Computed values

When a neutral Sc-on-Fe antisite in ScMnFe4 in F-43m (24-atom cell, from the pure elements) is calculated with GGA-PBEsol, the formation enthalpy is 1.21 eV.
We ran GGA-PBEsol on a neutral vacancy on the oxygen sublattice in actinium oxybromide in P4/nmm, no. 129 (vs. pure elements, 24 atoms/cell) and found that its formation enthalpy is 6.58 eV.
We ran HSE06 on a neutral vacancy on the gold sublattice in ordered Rb$_{0.5}$K$_{1.5}$AuSb in Pm, no. 6 (vs. pure elements, 32 atoms/cell) (remark: doubtful: it includes the strain energy of another functional's geometry) and found that its formation enthalpy is 1.50 eV.
When a neutral F vacancy (3-fold site) in Sr2CuF6 in Cmce (36-atom cell, from the pure elements) is calculated with GGA-PBEsol, the formation enthalpy is 3.60 eV.
We ran PET-OMAD-S (machine-learned potential) on a neutral Se-on-Sb antisite (site 3 of 3) in InSb3SeTe5 in R3m (40-atom cell, from the pure elements) (remark: doubtful: it includes the strain energy of another functional's geometry) and found that its formation enthalpy is 1.03 eV.
When a neutral calcium interstitial in CaZn in Cmcm, no. 63 (24-site supercell, μ_Ca at the Ca-rich limit) is calculated with LDA (remark: doubtful: it includes the strain energy of another functional's geometry), the formation enthalpy is 1.15 eV.
When a neutral fluorine interstitial in Al$_6$P$_2$As$_3$Sb in Pmm2, no. 25 (vs. pure elements, 24 atoms/cell) is calculated with GGA-PBEsol, the formation enthalpy is -2.88 eV.
We ran SevenNet-0 (machine-learned potential) on a neutral vacancy on the tin sublattice in MgAgSn in I4/mmm, no. 139 (vs. pure elements, 30 atoms/cell) and found that its formation enthalpy is 0.47 eV.
We ran GGA-PBEsol on a neutral rhodium antisite on the tin site in YRh$_5$SnP$_2$ in P4/mmm, no. 123 (vs. pure elements, 36 atoms/cell) and found that its formation enthalpy is 2.78 eV.
When a neutral vacancy on the strontium sublattice (site 1 of 2) in ordered Sr$_2$NBr$_{0.5}$I$_{0.5}$ in R$\bar{3}$m, no. 166 (vs. pure elements, 32 atoms/cell) is calculated with HSE06 (remark: doubtful: it includes the strain energy of another functional's geometry), the formation enthalpy is 4.25 eV.
We ran optPBE-vdW on a neutral copper antisite on the cobalt site in CoNi$_3$Cu$_4$ in Cmm2, no. 35 (vs. pure elements, 32 atoms/cell) (remark: doubtful: it includes the strain energy of another functional's geometry) and found that its formation enthalpy is -0.37 eV.
When a neutral vacancy on the cobalt sublattice (site 5 of 5) in IrCo$_{14}$Ni in P4/mmm, no. 123 (vs. pure elements, 32 atoms/cell) is calculated with GAM (remark: doubtful: it includes the strain energy of another functional's geometry), the formation enthalpy is 2.38 eV.
We ran HSE06 on a neutral vacancy on the palladium sublattice (site 5 of 5) in HfPd$_{14}$Al in P4/mmm, no. 123 (vs. pure elements, 32 atoms/cell) (remark: doubtful: it includes the strain energy of another functional's geometry) and found that its formation enthalpy is 1.47 eV.
We ran r²SCAN+D4 on a neutral vacancy on the sulfur sublattice (site 2 of 3) in ordered InTe$_{0.25}$Se$_{0.375}$S$_{0.375}$ in Pm, no. 6 (vs. pure elements, 32 atoms/cell) (remark: doubtful: it includes the strain energy of another functional's geometry) and found that its formation enthalpy is 2.93 eV.
We ran GGA-PBEsol on a neutral zirconium antisite on the gallium site in ZrRuCoGa in F$\bar{4}$3m, no. 216 (vs. pure elements, 32 atoms/cell) and found that its formation enthalpy is 0.75 eV.
We ran SevenNet-l3i5 (machine-learned potential) on a neutral palladium antisite on the sulfur site in Pd$_6$S in P$\bar{3}$1c, no. 163 (42-site supercell, μ_Pd at the Pd-rich limit) and found that its formation enthalpy is 2.17 eV.
When a neutral scandium antisite on the germanium site in ScCoNiGe$_2$ in I$\bar{4}$m2, no. 119 (vs. pure elements, 25 atoms/cell) is calculated with PET-OMat-S (machine-learned potential), the formation enthalpy is 1.54 eV.
We ran PET-OMAD-S (machine-learned potential) on a neutral vacancy on the rhodium sublattice in ScRhIn$_5$ in P4/mmm, no. 123 (vs. pure elements, 28 atoms/cell) and found that its formation enthalpy is 1.49 eV.
When a neutral vacancy on the cadmium sublattice (site 1 of 2) in NaCdSbS$_3$ in C2/c, no. 15 (vs. pure elements, 24 atoms/cell) is calculated with r²SCAN+SOC (remark: doubtful: it includes the strain energy of another functional's geometry), the formation enthalpy is 3.52 eV.
When a neutral vacancy on the calcium sublattice in double perovskite Ca$_2$FeSbO$_6$ (vs. pure elements, 40 atoms/cell) is calculated with r²SCAN+rVV10 (remark: not the ground state; doubtful: it includes the strain energy of another functional's geometry), the formation enthalpy is 9.09 eV.
When a neutral Ga-on-In antisite (site 1 of 2) in In3GaP4 in I-42m (32-atom cell, from the pure elements) is calculated with r²SCAN, the formation enthalpy is -0.04 eV.
We ran r²SCAN on a neutral H interstitial in La6SiP2Se3 in C2/m (36-atom cell, from the pure elements) and found that its formation enthalpy is -0.05 eV.
We ran r²SCAN+SOC on a neutral Ag interstitial in Ag4Al3 in R3m (28-atom cell, Al-rich) (remark: doubtful: it includes the strain energy of another functional's geometry) and found that its formation enthalpy is 3.77 eV.
We ran GGA-PBEsol on a neutral vacancy on the rhodium sublattice (next to 3 Cu and 9 Rh) in Rh$_3$Cu in P$\bar{6}$m2, no. 187 (36-site supercell, μ_Cu at the Cu-rich limit) and found that its formation enthalpy is 1.99 eV.
We ran MS0 on a neutral vacancy on the ruthenium sublattice (4-fold site) in V$_2$Ru$_3$ in I4/mmm, no. 139 (25-site supercell, μ_V at the V-rich limit) (remark: doubtful: it includes the strain energy of another functional's geometry) and found that its formation enthalpy is 1.33 eV.
When a neutral scandium antisite on the magnesium site in Mg$_2$Y$_3$Sc in P4/mmm, no. 123 (vs. pure elements, 54 atoms/cell) is calculated with r²SCAN, the formation enthalpy is 0.46 eV.
When a neutral vacancy on the calcium sublattice (3-fold site) in SrCa$_4$Ag$_2$ in P2$_1$/m, no. 11 (vs. pure elements, 28 atoms/cell) is calculated with HSE06 (remark: doubtful: it includes the strain energy of another functional's geometry), the formation enthalpy is 1.33 eV.
When a neutral vacancy on the indium sublattice (site 2 of 2) in MgIn$_2$Po$_4$ in I$\bar{4}$, no. 82 (vs. pure elements, 35 atoms/cell) is calculated with WC (remark: doubtful: it includes the strain energy of another functional's geometry), the formation enthalpy is 2.00 eV.
We ran r²SCAN on a neutral vacancy on the aluminum sublattice (site 1 of 3) in NbRu$_5$NiAl$_5$ in I$\bar{4}$m2, no. 119 (vs. pure elements, 24 atoms/cell) and found that its formation enthalpy is 5.03 eV.
When a neutral scandium antisite on the tin site in Sc$_2$SnAs in R$\bar{3}$m, no. 166 (vs. pure elements, 28 atoms/cell) is calculated with r²SCAN, the formation enthalpy is 2.12 eV.
When a neutral boron interstitial in YPd$_6$Cu$_6$ in C2/m, no. 12 (vs. pure elements, 26 atoms/cell) is calculated with r²SCAN, the formation enthalpy is 0.53 eV.
When a neutral Ga vacancy in MgPt2Ga in I4/mmm (32-atom cell, from the pure elements) is calculated with PET-OMat-S (machine-learned potential), the formation enthalpy is 1.10 eV.